Simulation summary

When MgRuAs (P4/nmm) is calculated with DFT (r2SCAN), the ρ0λ along c is 33.33 10⁻¹⁶ Ω m². When HfSeTe (P3m1) (at 3 gigapascals) is calculated with r2SCAN+D3(BJ)-ATM+SOC, the volume is 25.8 Å3/atom. When Ti2MoAl2 (C2/m) is calculated with hybrid DFT (HSE06), the lowest zone-centre optic mode frequency (negative when imaginary) is 166.5 cm^-1. When AlAs (P42/mnm) is calculated with PET-OMat-S (machine-learned potential), the lowest zone-centre optic mode frequency (negative when imaginary) is 32.05 cm^-1. When In3Ga3As4P2 (P3m1) is calculated with r2SCAN+D3(BJ)-ATM+SOC, the volume is 24.4 Å3/atom. We ran DFT (PBEsol) on FrInO2 (I-42d) (uniaxial strain ε = -1% along [100]) and found that its ΔE vs. the undeformed cell is 0.434 meV atom⁻¹ and its uniaxial normal stress (compression negative) is -0.620 GPa. We ran mBJ on CaMgK2I6 (Pm) (remark: doubtful) and found that its hole eff. mass (directional harmonic avg.) is 1.647 m_e. We ran DFT-LDA on SnS2 (I4/mcm) and found that its E_form is -0.32 eV atom⁻¹. As measured, SnS2 (P-3m1) has a formation enthalpy of -153.6 kJ/mol, or -0.5307 eV/atom (298 K). When GeBi2STe3 (R3m) is calculated with r2SCAN+rVV10, the theoretical direct gap Eg,dir is 0.384 eV. We ran DFT-LDA on Hf2SiN (P63/mmc) and found that its E_form is -1.40 eV atom⁻¹. We ran AM05 on rock-salt ZrN (+4.5% [001]/[110] shear strain) (remark: without LO-TO splitting) and found that its highest phonon wavenumber at q = 0 (without LO–TO splitting) is 495 cm^-1. When Au2ZnGeSe4 (I-4) is calculated with hybrid DFT (HSE06), the volume is 24.5 Å3/atom. When MoN (P63/mmc) (uniaxial strain ε = -0.5% along [0001]) is calculated with DFT (r2SCAN) (remark: without LO-TO splitting), the highest phonon wavenumber at q = 0 (without LO–TO splitting) is 608 cm^-1. When Au2ZnGeS4 (I-42m) is calculated with DFT (PBEsol), the theoretical Eg is 0.00 eV. We ran DFT-LDA on IrSi2 (Pnnm) (remark: doubtful: it includes the strain energy of another functional's geometry) and found that its E_form is -0.43 eV atom⁻¹. When Zr2RuRh (Fm-3m) is calculated with PET-OMAD-S (machine-learned potential), the modulus of rigidity (Hill average) is 45.36 GPa, the isotropic Young's modulus in the Voigt–Reuss–Hill (VRH) scheme is 125.3 GPa, the c11 is 223.1 GPa, the c12 is 151.4 GPa, the c44 is 53.10 GPa and the Poisson's ratio from the Hill-averaged bulk and shear moduli is 0.381. We ran r2SCAN+D3(BJ) on WZrS2Se2 (P3m1) (in the WVS2Se2 lattice) (remark: without LO-TO splitting) and found that its highest phonon wavenumber at q = 0 (without LO–TO splitting) is 421 cm^-1. We ran DFT (r2SCAN) on Cs2NaGaCl6 (Fm-3m) and found that its E_form is -1.91 eV atom⁻¹. When Ti2VSi2 (P4/mbm) is calculated with DFT (PBEsol), the near-Fermi-level density of states (DOS, window half-width ≈ 0.4 eV) is 0.616 states/eV per atom and the maximum phonon frequency at Γ (simulation cell) is 484.2 cm^-1. We ran HSE12 on ordered In0.25Al0.75N (Amm2) and found that its theoretical Eg is 3.56 eV. We ran DFT (PBEsol) on SrBe2PAs (I4mm) and found that its hole eff. mass (directional harmonic avg.) is 0.171 m_e, its modulus of rigidity (Hill average) is 36.77 GPa, its isotropic Young's modulus in the Voigt–Reuss–Hill (VRH) scheme is 93.99 GPa, its c11 is 172.8 GPa and its c12 is 11.79 GPa. We ran vdW-DF-C09 on NaSr2SbO (P4/mmm) and found that its E_form is -1.84 eV atom⁻¹. When ordered Sn0.5Ge0.1Si0.4 (Imm2) is calculated with LAK, the hole eff. mass (directional harmonic avg.) is 0.133 m_e. We ran DFT (r2SCAN) on Mo2ZrCN2 (P3m1) and found that its near-Fermi-level density of states (DOS, window half-width ≈ 0.2 eV) is 0.482 states/eV per atom.